Simulation summary

bare Ru(0001) surface, tris(acetylacetonato)ruthenium adsorbed on a full inhibitor layer of acetic acid (bound by AcOH → C2H3O2* + ½ H2; 7.6 per nm²), less one molecule per cell,, 1.57 nm² surface unit cell; r2SCAN+rVV10 (remark: not checked against measurements); ΔE_ads for the molecularly adsorbed state (negative = stable) -1.12 eV